Q: What does rev-vdW-DF2//r2SCAN+rVV10 give for 1,2,4-triazole adsorbed on α-cristobalite SiO2(101) with 2.4 OSiMe3 and 2.4 OH per nm² (associative (non-dissociative) adsorption at 0.61 nm⁻²) (remark: not checked against measurements; distant slab atoms move, so it may depend on the cell's size; one of several forms of this termination)?
A: The adsorption energy E_ads (negative = exothermic) is -0.86 eV.